Simulation summary

Crystal	Space group	Case	Functional	Remark	Result	measured
WHfS<sub>2</sub>Se<sub>2</sub>	P3m1	neutral Se vacancy (VSe) (next to 3 Hf), 24-atom supercell	rev-vdW-DF2	-	mean outward shift of the defect site's first shell of neighbours 0.214 Å; largest shift of a host atom 0.493 Å	-
HfTi2Si3C6	Cm	(010) surface, 9.7 Å film	PBEsol	-	calculated band gap 0.6 eV	-
Be<sub>3</sub>ZnS<sub>2</sub>Te<sub>2</sub>	R3m	(11-20) face, film thickness 5.8 Å	HSE06	-	electron affinity 3.8 eV	-
rock-salt LiCl	Fm-3m	-	PBE	-	mean electronic relative permittivity 2.948; long-wavelength refractive index (mean over directions) 1.717; birefringence (extraordinary less ordinary index) 0.000	electronic permittivity = 2.79 (low temperature), refractive index = 1.662 (NaCl type, at 589 nm, 291 K)
SnCSi<sub>6</sub>	R3m	(11-20) face, film thickness 7.5 Å	PBEsol	-	calculated band gap 0.0 eV	-
InGaTe<sub>2</sub>	R-3m	-	LDA (VWN)	-	density of states within about 0.2 eV of the Fermi level 0.423 states/eV per atom; mean Fermi velocity 9.329 10⁵ m/s	-
Sb<sub>2</sub>STe<sub>2</sub>	C2/m	Bi atom occupying a Te lattice site (BiTe) (2-fold site), 25% Bi doping	PBE+D3(BJ)	-	density of states within about 0.4 eV of the Fermi level 0.205 states/eV per atom	-
MgPbSSe	R3m	-	PBE	-	calculated band gap 0.8 eV	-
In<sub>2</sub>Al<sub>3</sub>GaSb<sub>2</sub>As<sub>4</sub>	C2	-	HSE06	doubtful: it includes the strain energy of another functional's geometry	energy of mixing from InAl2SbAs2 and InGa2SbAs2 in the Imm2 structure 6.643 meV/atom	-
fcc calcium	Fm-3m	(110) face, film thickness 5.8 Å	PBEsol	-	work function 2.8 eV	Ca (Fm-3m): work function = 2.87 eV (photoelectric)
Ti<sub>3</sub>Nb<sub>3</sub>Bi<sub>2</sub>	R32	(10-10) face, film thickness 8.7 Å	r2SCAN	doubtful: it includes the strain energy of another functional's geometry	surface energy 1.5 J/m2	-
yttrium orthoaluminate (YAlO<sub>3</sub>)	R-3c	(11-20) face, film thickness 10.6 Å	RPBE	-	calculated smallest direct gap 4.112 eV	-
Ti<sub>2</sub>GaAs<sub>3</sub>	P-6m2	-	PBE	-	density of states within about 0.4 eV of the Fermi level 0.603 states/eV per atom	-
In<sub>3</sub>GaSe<sub>3</sub>S	P3m1	Cd atom occupying a Ga lattice site (CdGa), at a (0001) biaxial strain of -1.6% (ordered structure's axes), site fraction 1/4	PBEsol+D3(BJ)	doubtful: it includes the strain energy of another functional's geometry	substitution energy 0.8 eV	-
ThRu<sub>2</sub>Ge<sub>2</sub>	I4/mmm	(100) face, film thickness 4.2 Å	r2SCAN+D3(BJ)+SOC	-	work function 4.5 eV	-
MgZnO2	Cm	(010) surface, 6.5 Å film	PBE+D3	-	ionization potential 5.8 eV	-
diamond cubic silicon	Fd-3m	(110) face, H-terminated 3.9 Å slab	PBEsol	-	electron affinity 3.1 eV	-
hexagonal close-packed lithium metal	-	neutral H interstitial (H<sub>i</sub>), 48-atom supercell	PBE	-	density of states within about 0.4 eV of the Fermi level 0.431 states/eV per atom	-
Sc3InAlN5	I4mm	-	PBEsol	-	lattice constant a 3.145 Å; lattice constant c 22.21 Å; density 5.242 g/cm³; mean distance to the nearest neighbour 2.128 Å; shortest distance between two atoms 2.022 Å	-
K<sub>2</sub>PtS<sub>2</sub>	C2/m	Cu atom occupying a Pt lattice site (CuPt), 1/7 substitution	PBE	doubtful: it includes the strain energy of another functional's geometry	substitution energy 1.1 eV	-
Ni<sub>2</sub>GeSi	-	(001) surface slab, thickness ≈ 12 Å, indices referred to the ordered cell, Hf substituted for the outermost Ge	PBEsol	-	density of states within about 0.2 eV of the Fermi level 0.529 states/eV per atom	-
WCu<sub>5</sub>	P6<sub>3</sub>22	(10-10) face, film thickness 3.9 Å	r2SCAN	doubtful: it includes the strain energy of another functional's geometry	surface energy 1.9 J/m2	-
Ge3N4	P31c	C substituting for N (site 3 of 4), 1 in 16	r2SCAN+rVV10	doubtful	net spin moment of the cell 1 μB	-
LaCuAl<sub>3</sub>	I4mm	(100) face, film thickness 8.5 Å	r2SCAN	doubtful: it includes the strain energy of another functional's geometry	surface energy 1.4 J/m2	-
In<sub>2</sub>GaN<sub>3</sub>	P3m1	Cd atom occupying an In lattice site (CdIn) (site 1 of 4), 6.25% Cd doping	PBE	-	lattice constant a 3.455 Å; lattice constant c 17.02 Å; mean distance from the doped site to its 4 nearest neighbours 2.226 Å; change in volume per atom 0.086 %	-
ScInAl2O6	R3	neutral In vacancy, 40-atom cell	LDA	-	net spin moment of the cell 3 μB; largest spin moment on one atom 0.518 μB	-
SnSiGe	Cm	(010) face, H-terminated 4.2 Å slab	PBE0	-	calculated smallest direct gap 3.389 eV	-
Ga<sub>2</sub>AlN<sub>3</sub>	P3m1	(11-20) face, film thickness 6.4 Å	PBE	-	electron affinity 4.0 eV	-
Al<sub>4</sub>AsN<sub>3</sub>	P-43m	Si atom occupying a N lattice site (SiN), 1/12 substitution	SCAN	doubtful	net spin moment of the cell 0.258 μB; largest spin moment on one atom 0.025 μB	-
Ir<sub>2</sub>PtPdSi<sub>4</sub>	Pm	neutral interstitial Pd (Pd<sub>i</sub>), 32-atom supercell	PBEsol	-	density of states within about 0.4 eV of the Fermi level 0.191 states/eV per atom	-
tetragonal PTO	-	N atom occupying an O lattice site (NO) (2-fold site), 1/18 substitution	PBE	-	net spin moment of the cell 1 μB	-
delta-titanium hydride	-	neutral Ti vacancy (VTi), supercell of 48 atoms, under hydrogen-rich conditions	LDA	doubtful: it includes the strain energy of another functional's geometry	formation energy 0.5 eV	-